DFT results

amorphous InGaZnO₄ with a low mass density of 4.75 g cm⁻³, Zn atom (bonded to 4 O; 3.38 Å from the defect) at an O vacancy holding one H (charge -1; as H on metal; the missing O was bonded to 1 In, 2 Ga and 1 Zn; nearest metals Ga at 1.9 Å, Ga at 2.2 Å, In at 2.3 Å, Ga at 2.9 Å and Zn at 3.0 Å) by r2SCAN (remark: not checked against measurements; a learned potential made the glass; metals trap two of the electrons, and in HSE06 such forms are almost never as stable as charge +1; without the cell's charged background, about 0.2 eV higher per unit of positive charge; with the core hole its sign may differ) → initial-state Zn 1s binding-energy shift (relative to its element's mean in the defect-free film) -0.27 eV, initial-state Zn 1s binding-energy shift (relative to the same atom without the defect) -0.09 eV